With r2SCAN+rVV10, we obtain for the reaction In-O + H2 → In-H + H-O of one molecule with one In-O bond in In₂O₃ with an amorphous structure (at one 2.11 Å bond picked for a low transition state, with the attacked In bonded to 5 O, and the leaving O to 4 In at angles of 105°, 109° and 121° to the bond, in the product) (remark: a learned potential made the glass; other bonds change too; reducing the cations instead may be far more favourable; the molecule falls apart with no barrier; the attacked bond doesn't fully break) a Bader atomic charge Q of the attacked indium centre of 1.88 e, a QTAIM charge of the leaving O atom of -1.27 e, a Bader charge on the attacking H atom of the molecule of -0.44 e and a net atomic charge of the transferred H from Bader analysis of 0.61 e.

With GGA-PBEsol, we obtain for a tungsten adatom on rhodium (110) (remark: the same calculation in r2SCAN+rVV10 missed its lab check on metal adatoms; the adatom is metastable, as it's lower once it enters or rearranges the surface) an E_b of the adatom relative to the free atom (negative = bound) of -8.263 eV.